Computed values

With transition-state theory on rev-vdW-DF2//r2SCAN+rVV10 (no better than guessing on published processes), we obtain for the initial uptake of bis(ethylcyclopentadienyl)ruthenium after the inhibitor 3-hexyne (100 Pa; a full layer wherever it stays) on Ru(0001) (bare) versus SiOCH, represented by methylated amorphous SiO2 with 2.8 Si–CH3 and 1.4 OH per nm² (precursor at 10 Pa) (remark: this method missed its lab check on sticking probabilities; first steps on ideal surfaces, not a film's selectivity; one patch of a glass that a learned potential made; the slab may have a lower form; this approach missed its lab check on selectivity; uptake on Ru(0001) is rough; uptake on SiOCH may be too high) a log10 of the ratio of the uptake rate on Ru(0001) to that on SiOCH at 250 °C of 0.7 and a log10 of the ratio of the uptake rate on Ru(0001) to that on SiOCH at 350 °C of -0.2.